Calculated properties

- InBi3SSeTe4 [Cm]: LDA mixing enthalpy with respect to Cm In4SSeTe4 and Cm Bi4SSeTe4 18.24 meV per atom